DFT results

formula; space group; theory; result
MnRh3; Pm-3m; r2SCAN+rVV10; net moment 0.00 μB/atom
ilmenite-type CuVO3; R-3; DD-r2SCANH with spin-orbit coupling; excess of the least direct gap over the band gap by DD-r2SCANH 0.04 eV